{"compound": "InGaZnO4 in the amorphous state", "system": "O atom (bonded to 1 In and 2 Ga; 2.47 Å from the defect) at an O vacancy holding two H (charge 0; as two H on metals; the missing O was bonded to 2 Ga and 1 Zn; nearest metals Ga at 1.7 Å, Ga at 1.9 Å, Zn at 2.0 Å, Zn at 3.8 Å and In at 3.9 Å)", "method": "r2SCAN meta-GGA", "remark": "not checked against measurements; a learned potential made the glass; with the core hole its sign may differ", "initial-state O 1s binding-energy shift (relative to its element's mean in the defect-free film) [eV]": 0.21, "initial-state O 1s binding-energy shift (relative to the same atom without the defect) [eV]": -0.09}